{"compound": "iron aluminum silicide Fe2AlSi", "space_group": "P4/mmm", "system": "-3.6% biaxial strain in the (100) plane", "method": "DFT-LDA", "softest optical mode frequency at q = 0 (negative if unstable) [cm^-1]": 235.5}
{"compound": "Sc2Zr2Ag intermetallic", "space_group": "I4/mmm", "method": "DFT (PBEsol)", "softest optical mode frequency at q = 0 (negative if unstable) [cm^-1]": 79.92, "phonon-limited basal-plane resistivity at 300 K [μΩ cm]": 54.01, "300 K lattice-scattering resistivity along c [μΩ cm]": 79.91, "electron-phonon coupling parameter": 0.891, "conduction-electron mean free path at 300 K [nm]": 2.463}
{"compound": "ZrSn2S2Se4", "space_group": "C2/m", "system": "at 1 GPa", "method": "r²SCAN+D3(BJ)", "softest optical mode frequency at q = 0 (negative if unstable) [cm^-1]": 32.32}
{"compound": "PtSnS2Te2", "space_group": "P2/m", "system": "-3.6% uniaxial strain along [100]", "method": "HSE06+D3(BJ)", "softest optical mode frequency at q = 0 (negative if unstable) [cm^-1]": 83.41}
{"compound": "MgRaPH", "space_group": "P3m1", "system": "-0.5% biaxial strain in the (0001) plane", "method": "HSEsol", "softest optical mode frequency at q = 0 (negative if unstable) [cm^-1]": 126.7}
{"compound": "Hg2CdSTe2", "space_group": "C222", "method": "Stillinger-Weber (force field)", "remark": "doubtful: it relaxed to a cell whose proportions differ from the given one's by over 8%", "softest optical mode frequency at q = 0 (negative if unstable) [cm^-1]": 30.27}
{"compound": "Sn5Ge2Si3", "space_group": "Imm2", "system": "-2.4% biaxial strain in the (100) plane, other dimensions held", "method": "DFT (PBEsol)", "softest optical mode frequency at q = 0 (negative if unstable) [cm^-1]": 17.28}
{"compound": "Pd3Au intermetallic", "space_group": "I4/mmm", "system": "at 8 GPa", "method": "SevenNet-0 (machine-learned potential)", "softest optical mode frequency at q = 0 (negative if unstable) [cm^-1]": 102.4}
{"compound": "Cs2TeI4", "space_group": "I4/mmm", "method": "r²SCAN+D4", "softest optical mode frequency at q = 0 (negative if unstable) [cm^-1]": 13.44, "one-third of the trace of the high-frequency dielectric tensor": 3.686, "long-wavelength refractive index n_∞ averaged over polarisation directions": 1.920}
{"compound": "GeH2", "space_group": "P4_32_12", "method": "r²SCAN+rVV10", "softest optical mode frequency at q = 0 (negative if unstable) [cm^-1]": 36.91}
{"compound": "L12 Rh3V", "system": "-0.75% uniaxial strain along [111]", "method": "r2SCAN meta-GGA", "softest optical mode frequency at q = 0 (negative if unstable) [cm^-1]": 127.4}
{"compound": "ordered MoS1.5Te0.5", "space_group": "P3m1", "method": "r²SCAN+rVV10", "softest optical mode frequency at q = 0 (negative if unstable) [cm^-1]": 27.52}
{"compound": "KAlO2", "space_group": "Pna21", "method": "r2SCAN meta-GGA", "softest optical mode frequency at q = 0 (negative if unstable) [cm^-1]": 65.66}
{"compound": "silver calcium lead bromide Ag2CaPbBr6", "space_group": "R3", "method": "r2SCAN meta-GGA", "softest optical mode frequency at q = 0 (negative if unstable) [cm^-1]": 36.55}
{"compound": "Si2CN4", "space_group": "Aea2", "system": "+2.4% uniaxial strain along [100]", "method": "PET-MAD-S 1.6 (machine-learned potential)", "softest optical mode frequency at q = 0 (negative if unstable) [cm^-1]": 107.1}
{"compound": "Ba2ZnSeO6", "space_group": "Fm-3m", "system": "+1.2% biaxial strain in the (001) plane", "method": "PET-MAD-S 1.6+D3(BJ) (machine-learned potential)", "softest optical mode frequency at q = 0 (negative if unstable) [cm^-1]": 104.1}